First-principles data

Within r²SCAN+rVV10, PoSeS (P2_1/m) is found to have an atomic volume of 27.8 Å^3/atom.
Within r²SCAN+rVV10, C28H18Cl6 (P-1) is found to have a bulk modulus B_0 of 12 GPa.